Calculated properties

According to DFT-r2SCAN, a neutral interstitial boron atom in cubic Ba2InO6Pt (space group Fm-3m) (30-atom cell, μi = μi(pure element)) has an E_f of -0.96 eV.
According to PET-OMat-S (machine-learned potential), a neutral antimony antisite on the palladium site (site 1 of 5) in tetragonal Au3Pd12Sb (space group P4/mmm) (32-atom cell, μi = μi(pure element)) has an E_f of -1.28 eV.
According to DFT-PBEsol, a slab model of the (110) surface of HfMoNiTi (ca. 9 Å thick) has a lattice constant a of 4.424 Å, a unit-cell parameter b of 6.256 Å, a mean NN distance of 2.584 Å and a thickness d from the bottommost to the topmost atom of 6.715 Å.
According to DFT-r2SCAN, tetragonal Al5Co4Ir(101) (space group P4/mmm) (11.2 Å thin film) has a highest spin magnetic moment among all atomic sites of 1.866 μ_B, a N(E) within ~0.2 eV of EF of 0.335 states/eV per atom and an electron spin polarization in an energy window around EF of 22.35 %.